DFT results

Formula  Space group  System  Method  Density of states within about 0.2 eV of the Fermi energy [states/eV per atom]
orthorhombic SrTaNb2O6  Amm2  -3% (100) biaxial strain  PBEsol  0.411